{"compound": "rhombohedral ordered Cd₀.₆₂₅Hg₀.₃₇₅S₀.₅Se₀.₅", "space_group": "R3m", "system": "substitutional Cl on the Se site (site 2 of 4), substituted fraction x = 1/12", "method": "hybrid DFT (HSE06)", "ΔE_sub [eV]": 0.04}